Q: What does HSE06 on r2SCAN geometries give for a Ga atom (bonded to 4 O; 2.48 Å from the defect) at interstitial H (charge -1; as a hydroxyl; nearest metals Ga at 2.5 Å, Ga at 2.5 Å, In at 2.6 Å, In at 2.7 Å and In at 2.8 Å) in amorphous In-Ga-Zn oxide (In:Ga:Zn = 4:1:1) (remark: such values missed their lab check; a learned potential made the glass; the structure isn't a minimum in HSE06; metals trap two of the electrons, and in HSE06 such forms are almost never as stable as charge +1)?
A: The NQCC C_Q for Ga-71 is 25.0 MHz.

Q: What does transition-state theory on PBEsol with r2SCAN+rVV10's prefactor give for a single In adatom on bare AlN(10-10) (remark: the same calculation in r2SCAN+rVV10 missed its lab check on barriers)?
A: The hopping rate per path in the easiest direction at 25 °C is 6.9e+10 s⁻¹.

Task: estimate the DD-PBE0 on HSE06 geometries result for zinc incorporated on the hafnium sublattice in HfZrO4 [Pc, no. 7] (polar orthorhombic phase, Hf and Zr in alternate (001) planes, charge -1, spin 1/2, about C1 symmetry, nucleus: Hf with 7 O at 2.03 to 2.27 Å, 4.69 Å from the atom with the most spin) (remark: this charge is never the stable one; the isotropic part lacks core polarization).
Answer: ¹⁷⁷Hf Fermi contact hyperfine interaction 3.28 MHz and ¹⁷⁷Hf anisotropic hyperfine parameter b (A∥ = a + 2b) 1.00 MHz

Q: What does harmonic transition-state theory on optB88-vdW//rev-vdW-DF2 give for the bond-breaking step HCOOH* → HCOO* + hydrogen adatom on molybdenum (321) with a preadsorbed CO density of 9.0 nm⁻² (simulation cell of 1.11 nm² in the surface plane) (remark: the same calculation in rev-vdW-DF2 missed its lab check on clean surfaces' barriers; the surface itself rearranges; the layer has a lower arrangement that the search missed; the search may have missed a lower arrangement of the layer)?
A: The lg(k_fwd/s⁻¹) at 200 °C is 5.3, the lg(k_fwd/s⁻¹) at 300 °C is 6.6 and the lg(k_fwd/s⁻¹) at 400 °C is 7.6.

Task: estimate the r2SCAN result for a complex of a vacancy on the phosphorus sublattice and magnesium incorporated on the gallium sublattice in GaP (q = -2).
Answer: q_Bader(Ga) for one atom 2.3 Å from the defect center 0.15 e, q_Bader(Ga) for one atom 2.5 Å from the defect center 0.49 e, q_Bader(Ga) for one atom 2.6 Å from the defect center 0.49 e, average net Bader charge of 3 phosphorus atoms at a distance of 3.1 Å from the defect centre -1.01 e, average net Bader charge of 2 phosphorus atoms at a distance of 3.7 Å from the defect centre -0.80 e and average net Bader charge of 2 phosphorus atoms at a distance of 3.9 Å from the defect centre -0.81 e

Task: estimate the HSE06-D3(BJ)//r2SCAN+rVV10 result for the reaction O-AlMe(OiPr)* + N2O → O-Al(OMe)(OiPr)* + N2 (oxidant's insertion; following O-H* + AlMe2(OiPr) → O-AlMe(OiPr)* + CH4; the grafted Al is bonded to one O and one OH of the surface) on hydroxylated α-Al2O3(0001), with 15.3 bridging OH per nm² (1.37 nm² cell) (remark: not checked against measurements).
Answer: E_ads before reaction (negative = bound) -0.38 eV, energy of the separated products relative to the separated reactants -3.30 eV, reaction energy ΔE from non-interacting reactants to adsorbed products, desorption not included -3.51 eV and volatile by-product desorption energy 0.21 eV

Q: What does HSE06 on r2SCAN geometries give for an O vacancy holding one H (charge 0; as H on metal; the missing O was bonded to 2 Ga and 1 Zn; nearest metals Ga at 1.8 Å, Ga at 1.8 Å, Ga at 3.5 Å, Zn at 3.6 Å and Zn at 3.6 Å) in Ga-Zn-O in the amorphous phase (Ga:Zn at. ratio 1:1) (remark: not checked against measurements; a learned potential made the glass; this form is never the stable one in HSE06)?
A: The second-moment width √M2 of the full In, Ga and H ESR hyperfine envelope is 175.3 mT, the standard deviation of the full EPR spectrum due to In, Ga and H hyperfine splittings excluding the largest-contributing nucleus is 7.1 mT and the spin participation ratio (as a fraction of a cell of about 160 atoms) is 0.022.

Task: estimate the HSE06 ΔSCF on r2SCAN+rVV10 geometries result for an N atom (bonded to N, and to Hf of the surface) of intact adsorbed N2 on bare monoclinic-phase HfO2 (001) substrate (surface coverage 0.95 nm⁻²) (remark: not checked against measurements; the surface is metastable, as it has a lower form; less sure, as electrons probably drifted into a level that the hole pulls down).
Answer: ΔBE(N 1s) vs. N bonded to N in N2(g) -1.03 eV

Q: What does HSE06-D3(BJ)//r2SCAN+rVV10 give for the reaction Ge2H6(g) → GeH3* + GeH3* (dissociative adsorption; GeH3 goes to the Ge atom and GeH3 to the Sn atom) at neighbouring atoms of two dimers in one row (bare Ge and bare Sn) on H-terminated Ge(001)-(2×1) except at the reaction site (2.56 nm² slab cell) (remark: not checked against measurements)?
A: The reactant adsorption energy (negative if bound) is -0.72 eV and the E_rxn (product vs. separated reactants) is -2.28 eV.

Task: estimate the r2SCAN result for (111) cleavage through a layer of substitutional Nb on Rh sites in Rh [Fm-3m, no. 225] (4.0 Nb atoms/nm² (1 per 4 primitive in-plane cells), charge-neutral supercell, cleavage plane between atomic layers 2.19 Å apart, Nb in the crystal prior to cleavage) (remark: r2SCAN probably overstates the clean faces' magnetism).
Answer: net Bader charge of niobium 1.48 e, nearest Nb–Rh separation 2.687 Å and length increase ΔL perpendicular to the sheet 0.10 Å

Task: estimate the r2SCAN result for the hcp Ru Σ13 (31-40)[0001] symmetric tilt grain boundary containing Sn (Ru-site substitution at the loosest site, GB area per solute 0.83 nm²) (remark: this method missed its lab check).
Answer: solute binding energy relative to a substitutional site in bulk Ru, negative if bound -1.17 eV

Task: estimate the optB88-vdW//rev-vdW-DF2 result for SiH2I2* → SiH2I* + I* on Br-precovered, Si-terminated Mo3Si(110) (7.4 Br/nm²) (simulation cell of 1.35 nm² in the surface plane) (remark: the same calculation in rev-vdW-DF2 missed its lab check on clean surfaces' barriers; the layer rearranges into a higher form than its reference, and a lower one may exist; it binds differently on the clean surface).
Answer: change in transition-state energy from the clean surface, with both energies relative to the gas 2.83 eV

Q: What does rev-vdW-DF2 give for Cu(dmap)2 adsorbed on Al-terminated θ-CuAl2(001) precovered with 16.4 H per nm² (1.83 nm² cell, dmap: 1-dimethylamino-2-propoxide) (remark: this method missed its lab check on clean surfaces; the surface itself rearranges; a bond is so stretched that an adsorbate may be little more than its pieces; the layer rearranges into a higher form than its reference, and a lower one may exist; an adsorbed state may be short-lived; it may split as it lands; may include a further rebuilding of the surface)?
A: The adsorption energy ΔE_ads (exothermic negative) is -3.63 eV and the E_ads − E_ads(clean surface), positive if weaker is 1.21 eV.

Q: What does r2SCAN+rVV10 give for one H2 molecule on suspended, defect-free monolayer MoS2 in the 1H phase (remark: the gas bonds to the opening on its way, and may stay there; the molecule splits and forms again on the way)?
A: The zero-point energy correction at the permeation transition state relative to the free gas is 0.039 eV.

Task: estimate the r2SCAN+rVV10 result for HfO2 with the monoclinic P21/c structure and 12.5% cationic substitution by Ce (+2% biaxial strain relative to the polar phase's (001) plane, lowest-energy orientation for this phase, one Hf28Ce4O64 SQS cell) (remark: not checked against measurements).
Answer: energy relative to the polar o-phase (Pca2_1) film -47.4 meV per formula unit

Q: What does PBEsol ΔSCF on HSE06 geometries give for a Si atom (bonded to 2 O at 1.63 to 1.77 Å and 2 C at 1.86 to 1.88 Å; 3.2 Å from the defect's centre; 0.7 Å into the 4H-SiC from the interface) at a Si vacancy (charge +1; spin moment 1 μB; 0.7 Å into the 4H-SiC from the interface) in a stack of heterostructure of SiO2 on 4H-SiC with (11-20) substrate orientation (remark: atoms' shifts narrowly missed their lab check; one small model of the interface; the mean of any spin-split line; includes a wider rearrangement of the stack; atoms move off their sites; the frozen core made Si's shifts 12% too large in test molecules)?
A: The Si 2p XPS peak shift toward higher binding energy relative to the mean line inside defect-free 4H-SiC is 2.03 eV.

Q: What does optB88-vdW//rev-vdW-DF2 give for the reaction SiH3N(CH3)2* → N(CH3)2* + SiH3* on Si-terminated C54-TiSi2(111) precovered with 4.4 CH3CH(CH3)O per nm² (simulation cell of 1.36 nm² in the surface plane) (remark: the same calculation in rev-vdW-DF2 missed its lab check on clean surfaces' barriers; the layer has a lower arrangement that the search missed; the surface itself rearranges; counts from the reactant's rearranged layer; the top may be too high, as its layer is in a higher form than the reactant's; the search may have missed a lower arrangement of the layer; it binds differently on the clean surface; the clean surface's value is doubtful)?
A: The change in transition-state energy from the clean surface, with both energies relative to the gas is 3.24 eV.

Task: estimate the r2SCAN+rVV10 result for the reaction Ta-O-H* + SiH3(NiPr2) → Ta-O-SiH3* + HNiPr2 (next cycle's ligand exchange; following O-H* + TaCl5 → O-TaCl4* + HCl and then O-TaCl4* + H2O → O-TaCl3(OH)* + HCl and then O-TaCl3(OH)* + H2O → O-TaCl2(OH)2* + HCl and then O-TaCl2(OH)2* + H2O → O-TaCl(OH)3* + HCl and then O-TaCl(OH)3* + H2O → O-Ta(OH)4* + HCl; the grafted Ta is bonded to one O and one OH of the surface) on (101)-oriented alpha-cristobalite SiO2 with a silanol number of 4.9 OH/nm2 (all single silanols) (periodic cell with a 1.63 nm² cross section) (remark: the saddle covers only a later part of the step; so low a frequency is only rough).
Answer: lower bound on the imaginary barrier frequency ω‡ 68 cm⁻¹

Task: estimate the r2SCAN+rVV10//rev-vdW-DF2 result for the dissociation step *IrCl(CO)3 → *IrCl(CO)2 + *CO on Cl/Ir(111) with 6.8 Cl atoms per nm² already on the surface (simulation cell of 1.03 nm² in the surface plane) (remark: the same calculation in rev-vdW-DF2 missed its lab check on clean surfaces' barriers; the layer rearranges into a higher form than its reference, and a lower one may exist).
Answer: intrinsic activation energy of the surface step, from the adsorbed reactant 0.48 eV, energy of the activated complex relative to the reactant in the gas phase -1.56 eV and change in transition-state energy from the clean surface, with both energies relative to the gas 2.37 eV

Q: What does r2SCAN give for ordered B-for-Ga substitution (1 per 8 Ga sites) in GaAs [F-43m, no. 216] (neutral Ga7BAs8 supercell, space group F-43m, uniaxial tension along [111], all other stress components relaxed) (remark: the structure may change to another form before the highest stress)?
A: The separation of the boron–arsenic neighbours most extended by the load at 12.5% applied tensile strain is 3.267 Å, the separation of the boron–arsenic neighbours most extended by the load at 13.8% applied tensile strain is 3.385 Å, the separation of the boron–arsenic neighbours most extended by the load at 15% applied tensile strain is 3.465 Å, the separation of the boron–arsenic neighbours most extended by the load at 17.5% applied tensile strain is 3.636 Å and the separation of the boron–arsenic neighbours most extended by the load at 20% applied tensile strain is 3.794 Å.

Task: estimate the ωB97M-V//ωB97X-D3(BJ) result for the gas-phase dissociation TaCl4(hfac)⁻ → TaCl4⁻ + hfac (hfac: hexafluoroacetylacetonato) (remark: not checked against measurements; a ground state's spin is unsure).
Answer: energy of dissociation at 0 K 5.56 eV

Q: What does PBEsol give for (Zn, Ti)-codoped w-GaN with Zn on 16.7% and Ti on 16.7% of cation sites (ε = 0% (biaxial), (0001) film, Ga32Zn8Ti8N48 SQS supercell, collective wurtzite-to-wurtzite inversion via the layered-hexagonal geometry) (remark: the same calculation in r2SCAN+rVV10 missed its lab check; real films switch at far lower fields)?
A: The intrinsic coercive field from max. dE/dP along the path, forward switching is 30.5 MV/cm and the theoretical intrinsic coercivity from the steepest slope of the polarization-reversal path, backward is 30.2 MV/cm.

Task: estimate the r2SCAN+rVV10 result for m-phase ZrO2 (P21/c) containing strontium at 3.12% and niobium at 6.25% of all cations (zero external stress, random alloy modelled by one Zr29Nb2SrO64 SQS) (remark: not checked against measurements).
Answer: total energy difference with respect to the polar Pca2_1 polymorph -28.4 meV per formula unit

Q: What does HISS + transition-state theory with r2SCAN prefactors give for interstitial H in non-crystalline In-Zn oxide of metal ratio In:Zn = 1:5 (average of all samples) (remark: a learned potential made the glass; the activation energy is too high, to judge by measurements)?
A: The defect diffusivity at 100 °C in charge state +1, as log10(D in cm²/s) is -17.3.